crystal  symmetry  system  method  calculated energy gap [eV]
rhombohedral In4Ga3As7  R3m  R3m order with 29% unlike pairs  PBE  0.00
orthorhombic ordered SnSe0.5Te0.5  Amm2  +3% biaxial strain in the (001) plane, other dimensions held  PBE+rVV10L  0.38